Simulation summary

BaCaLaSbO6 (P-1) | r²SCAN | elastic constant C44 44.2 GPa | elastic constant C55 39.2 GPa | elastic constant C66 73.1 GPa | elastic constant C14 10.7 GPa | elastic constant C15 -9.3 GPa | elastic constant C16 15.5 GPa